With DFT (PBEsol), we obtain for rutile-type TiO2 with 1 Al and 1 V substituted on the Ti sublattice per 16-formula-unit cell (lowest-energy arrangement identified, zero stress, space group Cm (No. 8), axes of the ideal rutile cell with a ≤ b) (remark: not checked against measurements) an a-axis lattice constant of 4.585 Å, a b lattice parameter of 4.585 Å, a unit-cell dimension c of 2.929 Å, a V per formula unit of 30.79 Å³ and a largest cell-angle deviation Δθ_max from 90° of 0.5 deg.

With HSE06 hybrid DFT, we obtain for polar orthorhombic (Pca21) ZrO2 with La on 3.12% of the cation sites and Nb on 3.12% of the cation sites (stress-free, one quasi-random Zr30LaNbO64 cell) (remark: not checked against measurements) an a-axis lattice constant of 5.285 Å, a unit-cell parameter b of 5.073 Å and a cell length c of 5.100 Å.

Calculations on wurtzite-type AlN with boron substituted on 16.7% of the cation sites ((0001) film, -2% epitaxial strain, one Al40B8N48 SQS supercell) with DFT (PBEsol) (remark: not checked against measurements) yield an a-axis lattice constant of 2.964 Å and a cell length c of 4.908 Å.

With r2SCAN+rVV10, we obtain for a periodic stack of TiO2 and ZrO2 (110) layers sharing one rutile lattice (P-1 phase, 2/2 cation-layer periodicity, no external stress, ideal rutile frame with a ≤ b) (remark: not checked against measurements) an a-axis lattice constant of 4.745 Å, a b lattice parameter of 4.754 Å, a unit-cell dimension c of 3.135 Å, a V per formula unit of 35.35 Å³ and a largest cell-angle deviation Δθ_max from 90° of 1.6 deg.

With DFT-LDA, we obtain for O-doped wurtzite Al0.75Sc0.25N with O on 6.25% of anion sites and charge-compensating vacancies on 2.08% of cation sites ((0001) film, +1% epitaxial strain, one Al35Sc12N45O3 SQS supercell) (remark: not checked against measurements) an a-axis lattice constant of 3.235 Å and a cell length c of 4.890 Å.

With DFT (PBEsol), we obtain for polar orthorhombic (Pca21) Hf0.5Zr0.5O2 with Cd on 6.25% of the cation sites and compensating vacancies on 3.12% of the O sites (stress-free, one quasi-random Hf15Zr15Cd2O62 cell) (remark: not checked against measurements) an a-axis lattice constant of 5.244 Å, a unit-cell parameter b of 5.033 Å and a cell length c of 5.095 Å.

With DFT (PBEsol), we obtain for CsCl-type osmium monosilicide a cell parameter a of 2.934 Å. In the lab, it shows a = 2.963 Å (CsCl type).

Calculations on zinc-blende-type Ga0.75Sc0.25N alloyed with Gd at a cation fraction of 16.7% (fully relaxed Ga28Sc12Gd8N48 supercell, one special quasi-random structure) with r2SCAN+rVV10 (remark: not checked against measurements) yield an a-axis lattice constant of 4.716 Å.

With r2SCAN+rVV10, we obtain for Sr-substituted polar orthorhombic Hf0.5Zr0.5O2 with Sr on 3.12% of cation sites and 1.56% of the O sites vacant to compensate it ((111) film, -1% epitaxial strain, one Zr16Hf15SrO63 SQS supercell) (remark: not checked against measurements) an a-axis lattice constant of 5.238 Å, a unit-cell parameter b of 5.030 Å and a cell length c of 5.069 Å.

Calculations on TiO2:Sc,Ta (rutile, 4 Sc_Ti + 4 Ta_Ti in 8 f.u.) (most stable configuration found, fully relaxed, P-421m symmetry, ideal rutile axes, a ≤ b) with r2SCAN+rVV10 (remark: not checked against measurements) yield an a-axis lattice constant of 4.739 Å, a b lattice parameter of 4.739 Å, a unit-cell dimension c of 3.143 Å and a V per formula unit of 35.30 Å³.

Calculations on polar orthorhombic (Pca21) HfO2 with Y on 6.25% of the cation sites and Ta on 6.25% of the cation sites (stress-free, one quasi-random Hf28Y2Ta2O64 cell) with r2SCAN+rVV10 (remark: not checked against measurements) yield an a-axis lattice constant of 5.239 Å, a unit-cell parameter b of 5.030 Å and a cell length c of 5.055 Å.

With r2SCAN+rVV10, we obtain for TiO2 (rutile) ((111) film at +3% biaxial strain, space group Cc, the ideal rutile cell's axes a ≤ b) (remark: not checked against measurements) an a-axis lattice constant of 4.682 Å, a b lattice parameter of 4.682 Å, a unit-cell dimension c of 2.952 Å, a V per formula unit of 32.31 Å³ and a largest cell-angle deviation Δθ_max from 90° of 1.9 deg.

Calculations on Ca-Hf co-doped wurtzite AlN with 8.33% Ca and 8.33% Hf on the cation sites ((0001) film, -3% epitaxial strain, one Al40Ca4Hf4N48 SQS supercell) with r2SCAN+rVV10 (remark: not checked against measurements) yield an a-axis lattice constant of 3.107 Å and a cell length c of 5.159 Å.

With r2SCAN meta-GGA, we obtain for In2Li3 in R-3m a hexagonal lattice constant a of 4.733 Å and a lattice parameter c (hexagonal setting) of 14.648 Å.

With r2SCAN+rVV10, we obtain for perovskite SrTiO3 with 1 Sc for Ti and 1 Ta for Ti in 4 formula units (lowest arrangement found, stress-free, space group P1, pseudocubic axes a ≤ b ≤ c) (remark: not checked against measurements; its symmetry isn't settled) an a-axis lattice constant of 3.948 Å, a b lattice parameter of 3.948 Å, a unit-cell dimension c of 3.983 Å, a V per formula unit of 62.08 Å³, an average bond angle at the anions bridging octahedra of 168.0 deg and a largest cell-angle deviation Δθ_max from 90° of 0.1 deg.

Calculations on wurtzite-type GaN with boron substituted on 8.33% of the cation sites ((0001) film, -2% epitaxial strain, one Ga44B4N48 SQS supercell) with r2SCAN+rVV10 (remark: not checked against measurements) yield an a-axis lattice constant of 3.063 Å and a cell length c of 5.144 Å.